DFT results

When a Zn atom (bonded to 4 O; 2.71 Å from the defect) at an O vacancy holding one H (charge +1; as H on metal; the missing O was bonded to 1 In, 1 Ga and 1 Zn; nearest metals Zn at 1.9 Å, In at 2.2 Å, Zn at 2.7 Å, Ga at 2.9 Å and In at 3.2 Å) in InGaZnO4 (amorphous, low density, 5.24 g/cm³) is calculated with HSE06 on r2SCAN geometries (remark: such values missed their lab check; a learned potential made the glass), the nuclear quadrupole coupling constant C_Q of ⁶⁷Zn is 21.3 MHz.